Simulation summary

According to r2SCAN meta-GGA, As-doped ZnO (P63mc, 2.78% of Zn sites substituted, 1.2×10²¹ cm⁻³) (periodic array of neutral dopants, at the undoped r2SCAN lattice, a competing form, site symmetry 3m) (remark: not checked against measurements) has an energy relative to the preferred form with site symmetry m of 0.29 eV, an average As nearest-neighbor distance of 1.999 Å, a minimum nearest-neighbor bond length d_min of As of 1.873 Å, a length of the longest bond between arsenic and its nearest neighbours of 2.041 Å and a displacement Δr of As relative to the host lattice site of 0.17 Å.